Formula & Symmetry & Theory & Average volume per atom [Å³/atom] \\
\hline
Cl$_{6}$SiSr & #225 & DFT (LDA) & 30.9 \\